## rhombohedral RuNiSi4 (No. 166), under 6 GPa
AM05 results
average DOS within approximately ±0.2 eV of the Fermi level: 0.326 states/eV per atom

## orthorhombic Ni2GeSi (No. 26), under biaxial strain of +2.4% in the (001) plane, other dimensions fixed
rev-vdW-DF2 results
average DOS within approximately ±0.2 eV of the Fermi level: 0.335 states/eV per atom
strain energy E_s: 12.63 meV per atom
average in-plane stress (σ_xx + σ_yy)/2 (tensile > 0): 6.602 GPa

## WC-type ZrTe, -0.75% (0001) biaxial strain
r2SCAN+SOC results
remark: doubtful
average DOS within approximately ±0.2 eV of the Fermi level: 0.129 states/eV per atom

## tetragonal Ba2ZrRuO6 (No. 123)
PBEsol results
average DOS within approximately ±0.2 eV of the Fermi level: 0.355 states/eV per atom
degree of spin polarisation around E_F: -0.66 %
maximum local spin moment: 1.211 Bohr magnetons